- C on Si's site near the interface of SiO2 on 4H-SiC(11-20), 2.1 Å into the amorphous SiO2 from interface 2, at a site bonded to 4 O: TASK (remark: one site in one model; not converged with the cell's size; the same calculation in HSE06 missed its lab check) ε(+2/+1) − E_VBM, 4H-SiC 0.05 eV
- a C vacancy near the interface of Al2O3 on 4H-SiC(0001), 1.4 Å into the 4H-SiC from interface 1, the Si face, (0001), of 4H-SiC against Al2O3, at a site bonded to 4 Si: DFT-HSE06 (remark: one site in one model; a metastable level; the defect moves or rebonds away from this site; not converged with the cell's size; this method missed its lab check) ε(+4/+3) − E_VBM, 4H-SiC 0.34 eV, thermodynamic charge-transition level ε(+4/+3) below the conduction-band minimum of 4H-SiC 2.80 eV, ε(+4/+3) − E_VBM, a-Al2O3 1.92 eV, depth of the (+4/+3) defect level below the conduction band edge of amorphous Al2O3 3.51 eV, ε(+3/+2) − E_VBM, 4H-SiC 0.20 eV, thermodynamic charge-transition level ε(+3/+2) below the conduction-band minimum of 4H-SiC 2.93 eV